Calculated properties

rhombohedral Ag3Al [R-3m]; DFT (r2SCAN) (remark: doubtful); density of states within about 0.2 eV of the Fermi level: 0.233 states/eV per atom; mean Fermi velocity: 10.46 10⁵ m/s
tetragonal Pd2CuSn [I4/mmm], (010) biaxial strain, ε_∥ = -4.5%, ε_⊥ = 0; WC; density of states within about 0.2 eV of the Fermi level: 0.363 states/eV per atom; mean Fermi velocity: 8.284 10⁵ m/s
orthorhombic Ti2BC [Amm2]; DFT (LDA); density of states within about 0.2 eV of the Fermi level: 0.387 states/eV per atom; mean Fermi velocity: 4.065 10⁵ m/s
Mg2Sc2Pt4B [I4/mmm]; DFT-PBEsol; density of states within about 0.2 eV of the Fermi level: 0.457 states/eV per atom